Computed values

## AlB2-type TaB2 (P6/mmm), -3% uniaxial strain along [11-20], other dimensions held
r2SCAN results
nearest-neighbor distance averaged over all atoms: 1.963 Å
shortest B nearest-neighbour distance: 1.743 Å
longest B bond length in the first coordination shell: 1.783 Å

## macedonite (lead titanate), shear strain of +1.2% between the [100] and [001] directions
r2SCAN results
nearest-neighbor distance averaged over all atoms: 1.991 Å
shortest O nearest-neighbour distance: 1.761 Å
longest O bond length in the first coordination shell: 1.989 Å

## trigonal Sc₂N (P3̄m1), lattice fixed to that of Sc₂O
r2SCAN results
nearest-neighbor distance averaged over all atoms: 2.213 Å
mean bond length between the N site and its 6 nearest neighbours: 2.213 Å

## NiCuSn4 (P4/mmm), +3.6% shear strain between [110] and [001]
r2SCAN results
nearest-neighbor distance averaged over all atoms: 2.702 Å
shortest Cu nearest-neighbour distance: 2.737 Å
longest Cu bond length in the first coordination shell: 2.786 Å

## tetragonal AgMn₂GaSe₄ (I4̄2m), lattice fixed to that of AgCd₂GaSe₄
r2SCAN results
nearest-neighbor distance averaged over all atoms: 2.527 Å
mean bond length between the Mn site and its 4 nearest neighbours: 2.602 Å

## trigonal CuInSb (P3m1), lattice fixed to that of AuInSb
r2SCAN results
nearest-neighbor distance averaged over all atoms: 2.678 Å
mean bond length between the Cu site and its 6 nearest neighbours: 2.718 Å

## orthorhombic Pd₃In (Pmm2), lattice fixed to that of Pd₃Ag
PBEsol results
nearest-neighbor distance averaged over all atoms: 2.735 Å
mean bond length between the In site and its 12 nearest neighbours: 2.776 Å

## trigonal Y₃PtZn₂ (P3̄m1), lattice fixed to that of Sc₃PtZn₂
r2SCAN results
nearest-neighbor distance averaged over all atoms: 2.818 Å
average distance from the Y site to its first coordination shell: 3.008 Å

## rhombohedral ordered HgSe₀.₇₅Te₀.₂₅ (R3m), lattice fixed to that of Cd₄Se₃Te
r2SCAN results
nearest-neighbor distance averaged over all atoms: 2.676 Å
mean bond length between the Hg site and its 4 nearest neighbours: 2.704 Å

## tetragonal CuZrGe (I4/mmm), lattice fixed to that of CuTiGe
r2SCAN results
nearest-neighbor distance averaged over all atoms: 2.509 Å
mean bond length between the Zr site and its 9 nearest neighbours: 2.756 Å

## D022 VNi₃, uniaxially strained by +1.6% along [001], zero transverse strain
r2SCAN results
nearest-neighbor distance averaged over all atoms: 2.468 Å
shortest Ni nearest-neighbour distance: 2.468 Å
longest Ni bond length in the first coordination shell: 2.515 Å

## Ga2AlAsSb2 (P3m1), on the lattice of Ga2AlPSb2
r2SCAN results
nearest-neighbor distance averaged over all atoms: 2.530 Å
mean bond length between the As site and its 4 nearest neighbours: 2.503 Å

## tetragonal Ti₂Ta₂Ru (I4/mmm), lattice fixed to that of Ti₂Mo₂Ru
r2SCAN results
nearest-neighbor distance averaged over all atoms: 2.673 Å
mean bond length between the Ta site and its 14 nearest neighbours: 2.913 Å

## trigonal Nb₄CSb₂P (P3̄m1), lattice fixed to that of Zr₄CSb₂P
r2SCAN results
nearest-neighbor distance averaged over all atoms: 2.551 Å
mean bond length between the Nb site and its 3 nearest neighbours: 2.403 Å

## HfSn2O6 (P-31m), +2.4% uniaxial strain along [0001], other dimensions held
r2SCAN results
nearest-neighbor distance averaged over all atoms: 2.083 Å
shortest Sn nearest-neighbour distance: 2.077 Å
longest Sn bond length in the first coordination shell: 2.077 Å

## BaSrLu2Se6 (Cm), on the lattice of BaSrSc2Se6
r2SCAN results
nearest-neighbor distance averaged over all atoms: 2.711 Å
mean bond length between the Lu site and its 6 nearest neighbours: 2.757 Å

## SrMg2P2O8 (R-3), on the lattice of BaMg2P2O8
r2SCAN results
nearest-neighbor distance averaged over all atoms: 1.725 Å
mean bond length between the Sr site and its 12 nearest neighbours: 2.999 Å

## rhombohedral LiIrAs₂O₆ (R3)
r2SCAN results
remark: doubtful: two programs disagree under PBEsol
nearest-neighbor distance averaged over all atoms: 1.836 Å
lattice constant c: 16.45 Å
mean bond length at the As site for 6-fold coordination: 2.192 Å

## Fe2Si (P-3m1), +1% biaxial strain in the (0001) plane, other dimensions held
PBEsol results
nearest-neighbor distance averaged over all atoms: 2.372 Å
shortest Fe nearest-neighbour distance: 2.364 Å
longest Fe bond length in the first coordination shell: 2.423 Å

## tetragonal In₂PdNi (P4/mmm), lattice fixed to that of Mg₂PdNi
r2SCAN results
nearest-neighbor distance averaged over all atoms: 2.682 Å
mean bond length between the In site and its 12 nearest neighbours: 2.783 Å

## rhombohedral lanthanum aluminate (R3̄c), uniaxially strained by +1.6% along [0001], zero transverse strain
r2SCAN results
nearest-neighbor distance averaged over all atoms: 2.035 Å
shortest O nearest-neighbour distance: 1.913 Å
longest O bond length in the first coordination shell: 1.913 Å

## orthorhombic BaYCuSe₃ (Cmcm), ε_biax = -3% in the (001) plane, all other strains zero
r2SCAN results
nearest-neighbor distance averaged over all atoms: 2.630 Å
shortest Se nearest-neighbour distance: 2.447 Å
longest Se bond length in the first coordination shell: 2.810 Å

## cubic Sr₂AgAl (Fm3̄m), lattice fixed to that of Sr₂AgZn
r2SCAN results
nearest-neighbor distance averaged over all atoms: 3.370 Å
mean bond length between the Al site and its 8 nearest neighbours: 3.370 Å

## tetragonal BaCuInSi₂ (I4̄m2), lattice fixed to that of BaCuAlSi₂
r2SCAN results
nearest-neighbor distance averaged over all atoms: 2.652 Å
mean bond length between the In site and its 4 nearest neighbours: 2.597 Å